Simulation summary

a-Si$_3$N$_4$ slab terminated by NH$_2$ (4.3 nm⁻²) and NH (4.3 nm⁻²), reaction N-H* + Ru(tmm)(CO)3 → N-Ru(CO)3(tmm·H)* (Ru(tmm)(CO)3 = tricarbonyl(trimethylenemethane)ruthenium) at a full inhibitor layer of CF3COOH (bound by CF3COOH + NH2* → C2O2F3* + NH3; 3.4 per nm²), 1.16 nm² of surface per supercell by r2SCAN+rVV10 (remark: not checked against measurements; from a constrained structure, not a true saddle; its edge-sharing tetrahedra may be unusually reactive; one patch of a glass that a learned potential made; the slab has a lower form; the true top may be higher) => transition-state energy relative to the separated reactants 1.50 eV, activation barrier from the adsorbed state 2.10 eV, shift of the transition-state energy by the inhibitor, inhibited less uninhibited surface, each at its best site 1.12 eV
reaction Al(CH3)* + H* → Al* + CH4* on Al-terminated θ-CuAl2(001) by harmonic transition-state theory on optB88-vdW//rev-vdW-DF2 (remark: the same calculation in rev-vdW-DF2 missed its lab check on barriers; a lower minimum lies just before the saddle) => 200 °C forward rate constant per site at unit coverages, log10(k/s⁻¹) -3.3, 300 °C forward rate constant per site at unit coverages, log10(k/s⁻¹) -0.6, 400 °C forward rate constant per site at unit coverages, log10(k/s⁻¹) 1.3
F/a-Al$_2$O$_3$ at 7.2 F atoms nm⁻², C atom (bonded to H and 3 F) of intact adsorbed CHF3, surface coverage 0.90 nm⁻² by r2SCAN ΔSCF on r2SCAN+rVV10 geometries (remark: not checked against measurements; one small patch, and a learned potential made the glass; the surface is metastable, as it has a lower form; less sure, as electrons probably drifted into a level that the hole pulls down) => C 1s core-electron binding energy shift (ΔCEBE) from C attached to H and 3 F in gaseous CHF$_3$ 0.23 eV, final-state (screening) part of the C 1s shift (relative to C bonded to H and 3 F in gaseous CHF3) -1.13 eV
reaction SbCl$_2$(g) + e⁻ → SbCl⁺(g) + Cl(g) + 2e⁻ by ωB97M-V//ωB97X-D3(BJ) (remark: not checked against measurements) => 0 K thermochemical threshold energy 11.58 eV
gaseous benzaldehyde, C atom (bonded to H and 2 C; C-C 1.38 to 1.39 Å; one of 2 alike), isolated, in vacuum by PBEsol ΔSCF on r2SCAN+rVV10 geometries => carbon 1s ionisation energy referred to the vacuum level and calibrated against one measured line 290.81 eV, shift in C 1s core ionisation energy relative to carbon attached to 4 H in CH$_4$ gas -0.03 eV
B3 aluminium phosphide, Al-site Si by r²SCAN => Bader charge on Si for defect charge state q = +1 1.99 e
InAl7N8 (Cm), Bi on In's site, an ordered alloy by HSE06 => zero-phonon line energy E$_{ZPL}$ for capture of an electron by the defect with charge +2 2.55 eV, d$_{FC}$ (electron capture, initial charge state +2) 0.80 eV, mean phonon energy E$_{ph}$ for capture of an electron by the +2 charge state 87 meV, HR factor S, lower limit (e⁻ capture, charge state +2) 9.2, classical nonradiative multiphonon (NMP) barrier for electron capture in charge state +2 0.96 eV, photoluminescence peak energy for radiative recombination of a conduction-band electron with the defect in charge state +2 1.75 eV
unsupported (-111) nanosheet comprising 6 cationic layers of m-HfO$_2$ (P21/c), bare, doped with 1 Ta for Hf and 1 N for O per 44 Å² cell, dopants in the outermost cation layer by r2SCAN on r2SCAN+rVV10 geometries (remark: not checked against measurements) => solution energy (taking up monoclinic TaON and giving off monoclinic HfO2) 0.051 eV per Ta, doping-induced change in the vacuum level difference (dopant-side surface minus opposite surface) -0.28 eV
SF$_6$ on TiN(111) capped by 1 ML O in the N lattice sites of the next layer, intact molecule, surface coverage 1.08 nm^-2 by rev-vdW-DF2 (remark: not checked against measurements; an idealized termination; at best metastable, as a reacted form is lower in r2SCAN+rVV10) => ΔE$_{ads}$ (negative means binding) -0.20 eV
(2×2)-O_fcc/Ir(111) at θ_O = 0.25, C atom (bonded to F, and to O and Ir of the surface) of intact adsorbed CF, surface coverage 0.98 nm⁻² by r2SCAN ΔSCF on r2SCAN+rVV10 geometries (remark: its lab check passed, but had no case like this; at best metastable, as a reacted form is lower; a bond of the surface opens) => Fermi-referenced C 1s XPS binding energy calibrated to a single measured peak 287.19 eV
SiMe2(NMe2)2 adsorbed on bare anatase TiO2(101), intact molecule, surface coverage 0.86 nm^-2 by RPBE-D3//r2SCAN+rVV10 (remark: not checked against measurements) => ΔE$_{ads}$ (negative means binding) -1.42 eV
GB diffusion of H in fcc Rh, Σ9 (221)[1-10] symmetric tilt boundary by RPBE (remark: the same calculation in r2SCAN missed its lab check) => diffusion barrier of interstitial H along [1-10] 0.09 eV, diffusion barrier of interstitial H along [11-4] 0.50 eV
gas-phase dissociation NHMe⁻ → CH3 + NH⁻, parent molecule: methylaminyl radical by ωB97M-V//ωB97X-D3(BJ) (remark: not checked against measurements) => ΔE of dissociation at 0 K 3.43 eV
single Pt atom on freestanding pristine monolayer 1T-TiS$_2$ by r2SCAN+rVV10 (remark: this method missed its lab check) => adsorption energy at the most stable site, relative to the isolated atom (positive = bound) 4.69 eV, energy at the penetration transition state, referenced to the free atom -2.76 eV, most favourable site energy per Pt atom relative to bulk Pt 1.42 eV, relative energy of the pass-through transition state (zero: Pt atom in its bulk) 3.35 eV
one Bi atom on free-standing pristine monolayer InSe by HSE06+rVV10 on r2SCAN+rVV10 geometries (remark: not checked against measurements; assumes that the spin changes freely) => penetration barrier through the sheet from the landing site 1.43 eV
[Co(NO$_3$)(H$_2$O)$_5$]⁺ dissolved in water, octahedral, quartet, ligand bound by 1 O; ligand, in any protonation state: nitrate by B3LYP-D4/C-PCM with no outer waters => largest harmonic wavenumber 3827 cm^-1
CHCN/HfN(100) with mixed Hf/N termination by rev-vdW-DF2 (remark: this method missed its lab check; the program warned about an electronic state) => energy of formation from CH$_4$(g), NH$_3$(g) and H$_2$(g) 2.18 eV
gaseous PMe⁻, anion of: methylphosphorus by ωB97M-V//ωB97X-D3(BJ) => spin multiplicity of the lowest electronic state 2
amorphous InGaZnO4 (cooled at 3 K/ps), O atom (bonded to 1 In, 1 Ga and 1 Zn; to 2 In, 1 Ga and 1 Zn without the defect; 3.58 Å from the defect) at an O vacancy (charge +2; the missing O was bonded to 1 In, 1 Ga and 1 Zn; nearest metals Zn at 2.3 Å, Zn at 2.8 Å, Ga at 3.0 Å, Ga at 3.0 Å and In at 3.2 Å) by r²SCAN (remark: such values missed their lab check; a learned potential made the glass) => ¹⁷O quadrupolar coupling constant C_Q 3.65 MHz, EFG tensor asymmetry 0.25
Al in place of Hf at the 180° domain wall on (100) in polar orthorhombic (Pca21) HfO2, with the tetragonal pattern kept and the polar layers in register, charge -1, defect at (0, 0, 0) of the non-polar parent's cell, one defect per 51 Å² of wall, wall moving with oxygen staying in its cation tetrahedron by LDA on r2SCAN+rVV10 geometries (remark: not checked against measurements; depends on the cell's width) => energy barrier for moving the defect-free domain wall over the same wall area 0.316 eV
the gas-phase dissociation ScHEt2⁻ (rearranged) → ScEt2 + H⁻ by ωB97M-V//ωB97X-D3(BJ) (remark: not checked against measurements) => ΔE of dissociation at 0 K 2.88 eV
AlI$_3$* → AlI$_2$* + I* on Cu(111) by harmonic transition-state theory on rev-vdW-DF2 (remark: this method missed its lab check on barriers; it probably has a faster way to split) => log10 k$_f$(200 °C) in s⁻¹ 11.6, log10 k$_f$(300 °C) in s⁻¹ 11.7, log10 k$_f$(400 °C) in s⁻¹ 11.8, log10(k$_{rev}$/s⁻¹) at 300 °C, per site at unit coverages 12.0, common logarithm of the reaction probability per molecule striking the surface from the gas at 300 °C 0.0
Ge dangling bond back-bonded to three Ge atoms near the GeO$_2$/Ge(001) interface, 0.9 Å into the Ge from interface 1, total charge 0, reaction: Ge-H + H2O → Ge-OH + H2 by r2SCAN+rVV10 (remark: one path at one site in one model; the products have a lower arrangement; not checked against measurements) => reverse barrier 0.72 eV, energy of reaction (final minus initial state) 1.03 eV
dissociative electron ionisation of isolated GaBr$_3$(C$_2$H$_4$) (products: GaBr$_3$, C$_2$H$_4$⁺, 2 e⁻) by PBE0-D3(BJ)//ωB97X-D3(BJ) (remark: not checked against measurements) => 0 K thermochemical threshold energy 10.64 eV
clean Si(001)-2×1 with +3.0% in-plane biaxial strain, reaction Si2H6(g) → Si2H5* + H* (dissociative adsorption) at the two atoms of one dimer (bare Si and bare Si), slab model with a 2.51 nm² lateral cell by rev-vdW-DF2//r2SCAN+rVV10 (remark: r2SCAN+rVV10 missed its lab check on barriers) => activation energy from the adsorbed state 0.21 eV, transition-state energy relative to the separated reactants -0.40 eV, reverse barrier 1.96 eV, overall reaction barrier, maximum energy rise from any state to a subsequent state 0.21 eV
amorphous HfO2 with 6.7 F per nm², ligand transfer F* + Zn(C2H5)2 → C2H5* + ZnF(C2H5), which hands C2H5 to a top Hf atom (originally bonded to 5 F and 1 O), 1.19 nm² cell by HSE06-D3(BJ)//r2SCAN+rVV10 (remark: not checked against measurements; one patch of a glass that a learned potential made; the surface is metastable, as it has a lower form) => energy of adsorption before the reaction step (negative if bound) -1.27 eV, reaction energy from the separated reactants to the separated products 0.98 eV, ΔE from separated reactants to adsorbed products, prior to desorption -0.21 eV, desorption energy of the volatile product 1.20 eV
bare Co(0001) surface, O atom (bonded to H and C, and to Co of the surface) of intact adsorbed EtOH, surface coverage 1.19 nm⁻² by PBEsol ΔSCF on r2SCAN+rVV10 geometries => Fermi-referenced O 1s XPS binding energy calibrated to a single measured peak 533.08 eV
pristine W(110), reaction MoCl5 → MoCl4* + Cl* at a full inhibitor layer of benzaldehyde (bound by benzaldehyde → C7H5O* + ½ H2; 2.0 per nm²), less one molecule per cell,, 1.48 nm² surface unit cell, gas-phase pressure of 10 Pa by transition-state theory on r2SCAN+rVV10 (remark: not checked against measurements; the product can fall back, so it assumes a further step that takes 1 s; with estimated vibrations) => log10(net TOF / s⁻¹) at 250 °C, without competing reactions 0.0, log10(net TOF / s⁻¹) at 400 °C, without competing reactions 0.2, log10(net TOF / s⁻¹) at 550 °C, without competing reactions 0.4
SiI3N(CH3)2 adsorbed on Si-terminated Mo5Si3(110) by rev-vdW-DF2 => d(I_ads–Mo_surf), shortest 2.81 angstrom, internal C-N bond length of the adsorbate 1.46 angstrom, internal N-Si bond length of the adsorbate 1.70 angstrom, maximum Si-I bond length within the adsorbate 2.72 angstrom
added fluorine atom in amorphous MoN, ground-state site, average across supercells by r²SCAN (remark: a most stable site has a host atom moved to another place, and a lower one may have been missed; a learned potential made the glass) => distance from F to the nearest host atom 2.11 Å, coordination number of F 2.7
CsCl-type ruthenium monoaluminide, Ru-site Ni by r²SCAN (remark: not checked against measurements) => trace of the relaxation volume tensor -2.7 Å³, biaxial strain coefficient of the formation energy, (001) plane, tensile strain positive 40 meV/%, slope of defect formation energy vs. axial tensile strain, uniaxial stress in the [100] direction 14 meV/%
hexagonal gallium(III) nitride, Ga-site Ag, charge -2, defect conc. 1E20 cm-3, w/o free-carrier scattering by HSE06 (partly with r2SCAN force constants) + T-matrix and Boltzmann transport (remark: the same calculation in r2SCAN missed its lab check on dopants that give free carriers; the defect's scattering is probably a little low) => average inverse relaxation time for phonon-defect scattering at 1 THz (force-constant change ΔK only) 0.12 ns⁻¹, average inverse relaxation time for phonon-defect scattering at 1.5 THz (force-constant change ΔK only) 0.67 ns⁻¹, average inverse relaxation time for phonon-defect scattering at 2 THz (force-constant change ΔK only) 3.3 ns⁻¹, average inverse relaxation time for phonon-defect scattering at 3 THz (force-constant change ΔK only) 150 ns⁻¹, average inverse relaxation time for phonon-defect scattering at 4 THz (force-constant change ΔK only) 61 ns⁻¹, average inverse relaxation time for phonon-defect scattering at 6 THz (force-constant change ΔK only) 75 ns⁻¹